DFT results

r²SCAN+U predicts that Ca₆MoO₈ (calcium molybdenum oxide) [I4/mmm] has a bulk over shear modulus of 1.54, a longitudinal sound speed of 7.56 km/s, a transverse sound speed of 4.46 km/s, a mean sound speed of 4.94 km/s, a Debye temperature of 608 K and a minimum lattice thermal conductivity of 1.6 W/(m K).
r²SCAN+rVV10 gives La3SbTe2 [C2/c] (remark: metallic, and in good metals electrons carry most of the heat) a bulk over shear modulus of 1.95, a longitudinal sound speed of 3.94 km/s, a transverse sound speed of 2.17 km/s, a mean sound speed of 2.42 km/s, a Debye temperature of 222 K and a minimum lattice thermal conductivity of 0.44 W/(m K).
DFT-r2SCAN predicts that intermetallic Ca₄AuSn₃ [P4/mmm] (remark: metallic, and in good metals electrons carry most of the heat) has a bulk over shear modulus of 1.74, a longitudinal sound speed of 3.83 km/s, a transverse sound speed of 2.18 km/s, a mean sound speed of 2.43 km/s, a Debye temperature of 241 K and a minimum lattice thermal conductivity of 0.51 W/(m K).
DFT-r2SCAN predicts that intermetallic CaMgPtGa [Cmc2₁] (remark: metallic, and in good metals electrons carry most of the heat) has a bulk over shear modulus of 2.27, a longitudinal sound speed of 3.80 km/s, a transverse sound speed of 2.00 km/s, a mean sound speed of 2.24 km/s, a Debye temperature of 243 K and a minimum lattice thermal conductivity of 0.58 W/(m K).